Hf6C3N [C2] was studied in r2SCAN+SOC, where its density of states within about 0.2 eV of the Fermi level equals 0.380 states/eV per atom. Within rVV10, CaPd2GeSi [P4/nmm] is found to have a density of states within about 0.2 eV of the Fermi level of 0.517 states/eV per atom. Within DFT (PBEsol), TaTiCo2 [P4/mmm] (-1.5% uniaxial strain along [001]) is found to have a density of states within about 0.2 eV of the Fermi level of 1.364 states/eV per atom, a mean Fermi velocity of 3.133 10⁵ m/s, an energy relative to the unstrained cell of 0.551 meV/atom and a uniaxial stress, positive in tension of -0.804 GPa. MoRu3Co2 [P-6m2] was studied in r2SCAN meta-GGA, where its density of states within about 0.2 eV of the Fermi level equals 0.977 states/eV per atom, its spin polarisation near the Fermi level equals -2.21 % and its largest spin moment on one atom equals 1.819 μB. Within r2SCAN meta-GGA, CoPd2Ni5 [Cmmm] is found to have a density of states within about 0.2 eV of the Fermi level of 1.074 states/eV per atom, a spin polarisation near the Fermi level of -74.69 % and a largest spin moment on one atom of 2.018 μB. WTiSe4 [Cmmm] was studied in OFR2, where its density of states within about 0.2 eV of the Fermi level equals 0.734 states/eV per atom. Within MVS, La3Pd2Ge4 [C2/m] (-1% uniaxial strain along [010]) is found to have a density of states within about 0.2 eV of the Fermi level of 0.430 states/eV per atom. Within vdW-DF3-opt2, LaRuSi2 [Cmcm] is found to have a density of states within about 0.2 eV of the Fermi level of 0.726 states/eV per atom. Within v2-sregTM, CsEuTe2 [P6_3/mmc] is found to have a density of states within about 0.2 eV of the Fermi level of 1.060 states/eV per atom, a spin polarisation near the Fermi level of 80.87 % and a largest spin moment on one atom of 6.280 μB. Fe4InGaN2 [P-6m2] was studied in PBEsol+SOC, where its density of states within about 0.2 eV of the Fermi level equals 0.603 states/eV per atom, its largest spin moment on one atom equals 0.840 μB and its largest orbital moment on one atom, in size equals 0.002 μB. Within HSE06 hybrid DFT, HgSnBi2 [Fm-3m] (at 3 GPa) (remark: doubtful) is found to have a density of states within about 0.2 eV of the Fermi level of 0.468 states/eV per atom and a mean Fermi velocity of 11.60 10⁵ m/s. Within DFT (PBEsol), CsCl-type TiAl is found to have a density of states within about 0.2 eV of the Fermi level of 1.163 states/eV per atom and a mean Fermi velocity of 2.747 10⁵ m/s.